{"formula": "Ca4IrO6", "sg": "R-3c", "case": "substitutional antimony on the iridium site, substituted fraction x = 1/4", "xc": "PET-OMat-S+D3(BJ) (machine-learned potential)", "substitution energy E_sub [eV]": -2.6}
{"formula": "Pt4S3Se3Te2", "sg": "Cm", "case": "2D sheet, 1 ML", "xc": "rVV10", "remark": "doubtful", "EA [eV]": 5.4}